Task: estimate the HSE result for trigonal Mn2RuC6As6 in No. 162.
Answer: volume 22.7 Å^3/atom

Task: estimate the PET-OMat-S (machine-learned potential) result for ScCuMnGe2 in I-4m2.
Answer: volume 16.2 Å^3/atom

Q: What does r²SCAN give for Tl3AsO4 in P63 (remark: doubtful: two programs disagree under PBEsol)?
A: The average distance d_avg from As to the 4 nearest atoms is 1.699 angstrom.

Task: estimate the HSE result for orthorhombic BaSrBeAs2 in No. 36.
Answer: volume 28.8 Å^3/atom

Q: What does r²SCAN give for NaLiSeO4 in I-4 (remark: doubtful)?
A: The hole effective mass (harmonic mean over directions) is 7.617 m_e.

Q: What does GGA-PBEsol give for orthorhombic Sc9Hf2Zr in No. 71?
A: The K_0 is 66 GPa.

Q: What does optB86b-vdW give for tetragonal Sn2C3 in No. 119 (remark: doubtful: it includes the strain energy of another functional's geometry)?
A: The formation energy is 1.17 eV/atom.

Task: estimate the GGA-PBEsol result for monoclinic WAlO4 in No. 14.
Answer: v_t (polycrystal) 3.764 km s⁻¹ and Debye temperature derived from elastic moduli 578.4 K

Q: What does TM give for trigonal Nb2CuCS2 in No. 156?
A: The density of states N(E) averaged over approximately E_F ± 0.2 eV is 0.269 states/eV per atom.

Task: estimate the AM05 result for tetragonal CoAu3 in No. 123 (remark: not the ground state).
Answer: net spin moment 0.45 μB/atom

Q: What does GGA-PBEsol give for tetragonal Mg4NiCu in No. 97?
A: The lowest optical phonon frequency at Γ (imaginary shown as negative) is 108.5 cm-1.

Q: What does r²SCAN give for monoclinic K4BaSnSe2Te2 in No. 6?
A: The mean first-shell distance at the Ba site is 3.022 angstrom.

Task: estimate the r²SCAN result for L21 TaCo2Al.
Answer: lattice parameter along the a axis 5.921 angstrom, density 10.43 g/cc, mean nearest-neighbor separation 2.564 angstrom, smallest first-neighbour distance of cobalt 2.564 angstrom and longest Co bond length in the first coordination shell 2.564 angstrom
Measurements on it find a = 5.93 Å (298 K).

Q: What does GGA-PBEsol give for tetragonal CaNiMnGe2 in No. 119?
A: The K_0 is 83 GPa.

Task: estimate the r²SCAN result for InCu2Sn4 in R-3m (+1% biaxial strain in the (11-20) plane) (remark: without LO-TO splitting).
Answer: highest-frequency Γ mode without LO–TO splitting 153 cm-1

Task: estimate the GGA-PBEsol result for Cd2Mg2SSe3 in Amm2.
Answer: lowest optical phonon frequency at Γ (imaginary shown as negative) 35.04 cm-1, one-third of the trace of the high-frequency dielectric tensor 5.753 and static refractive index n(0) averaged over directions 2.399